compound	symmetry	functional	result
LuIrSi	Pnma	r²SCAN	400–700 nm absorption cross section per volume of a sphere in water in the small-particle limit 12 μm²/μm³; 700–1350 nm absorption cross section per volume of a sphere in water in the small-particle limit 5.0 μm²/μm³
Na3SiTe3	P21/c	r2SCAN+rVV10	n-type DOS effective mass 1.1 m₀; conduction band effective density of states Nc at 300 K 3e+19 cm⁻³; energy of the next conduction band above the lowest one 0.01 eV; effective mass (holes) 2.2 m₀; DOS effective mass m*_DOS (holes) 4.5 m₀; 300 K effective density of valence-band states NV 2.4e+20 cm⁻³
SrAg3Ga2	P6/mmm	r²SCAN	elastic stiffness constant C11 86.2 GPa; elastic stiffness constant C12 58.7 GPa; elastic stiffness constant C13 50.3 GPa; elastic stiffness constant C33 114 GPa; elastic stiffness constant C44 28.7 GPa
Rb2NaRhCl6	P-3m1	r2SCAN+rVV10	electron mass m* in the basal (ab) plane 1.1 m₀; electron m* (∥ c) 16 m₀
La2SnSe4	C2/m	r2SCAN+rVV10	selenium 4p occupation number per atom 4.6; centre of gravity of the occupied Se 4p states with respect to the top of the valence band -2.16 eV
MnSO4·H2O	C2/c	r2SCAN+U	Vzz(Mn) 3.19 ×10²¹ V/m²; electric field gradient asymmetry η at the manganese nucleus 0.15; Mn NQCC (absolute value) 25.5 MHz; highest Mn NQR frequency 7.60 MHz; Vzz(H) 3.22 ×10²¹ V/m²; electric field gradient asymmetry η at the hydrogen nucleus 0.08
Rb2Mg2S3	C2/m	r2SCAN+rVV10	hole mass along the b-axis 0.74 m₀; mh* normal to the bc plane 15 m₀; c-axis hole mass mh,c 24 m₀
BaPd6Ge4	P-6m2	r²SCAN	shear modulus 37.1 GPa; elastic modulus 101 GPa; ν 0.37; crystallographic density Dx 9.30 g/cc; hydrostatic bulk modulus 128 GPa; universal anisotropy factor AU 0.06